HSE06 on r²SCAN geometries predicts that a Zn atom (bonded to 4 O; to 5 O without the defect; 2.45 Å from the defect) at interstitial H (charge -1; as H on metal; nearest metals In at 1.7 Å, Zn at 2.5 Å, Ga at 2.7 Å, Ga at 2.7 Å and Ga at 3.6 Å) in amorphous InGaZnO4 (cooled at 3 K/ps) (remark: such values missed their lab check; a learned potential made the glass; usually not the lowest form at this charge; includes a lasting rearrangement of the glass) has a quadrupole coupling C_Q of ⁶⁷Zn of 30.1 MHz.